DFT results

At the r²SCAN level, Rh2 Sb1 Sr1 [R-3m] shows an ε2^inter(3 eV) of 15 and an ε2^inter(5 eV) of 4.6.

At the r²SCAN level, Pd6Ag5Sb [Immm] shows an ε2^inter(3 eV) of 8.5 and an ε2^inter(5 eV) of 5.0.